First-principles data

compound; case; theory; shortest F-Rh distance [Å]; Bader charge of the F solute [e]; expansion normal to the boundary, relative to the clean one [Å]
F-doped Σ3 (111)[1-10] coherent twin grain boundary of fcc Rh; substituting for Rh, 1.33 solute atoms per nm²; r²SCAN; 2.33; -0.69; -0.01